transition-state theory on rev-vdW-DF2//r2SCAN+rVV10 (no better than guessing on published processes) predicts that the initial uptake of bis(tert-butylimido)bis(dimethylamido)molybdenum after the inhibitor 3-hexyne (100 Pa; a layer with a one-molecule gap in each cell wherever it stays) on TiN(100) (bare) versus OH-terminated a-Al2O3 at 7.2 per nm² (precursor pressure of 10 Pa) (remark: this method missed its lab check on sticking probabilities; first steps on ideal surfaces, not a film's selectivity; one patch of a glass that a learned potential made; the limits are for a further step that takes 1 s or no time; the slab has a lower form; this approach missed its lab check on selectivity; uptake on TiN(100) is rough) has a lower bound on log₁₀(r_TiN(100)/r_Al2O3) at 250 °C of 0.3, a lower bound on log₁₀(r_TiN(100)/r_Al2O3) at 350 °C of -21.3, an upper limit of log10 of the uptake rate on TiN(100) over that on Al2O3 at 250 °C of 1.6 and an upper limit of log10 of the uptake rate on TiN(100) over that on Al2O3 at 350 °C of -14.5.